1. methylated a-SiO2 (SiOCH model) with 2.8 Si-CH3 and 1.4 OH per nm², reaction O-H* + RuCp2 → O-Ru(C5H5)* + CpH (RuCp2 = bis(cyclopentadienyl)ruthenium), cell footprint 1.45 nm²: HSE06-D3(BJ)//r2SCAN+rVV10 (remark: r2SCAN+rVV10 missed its lab check on barriers; a lower path may exist; one patch of a glass that a learned potential made; the slab may have a lower form) activation barrier (from the adsorbed state) 2.30 eV, transition-state energy (relative to the separated reactants) 1.46 eV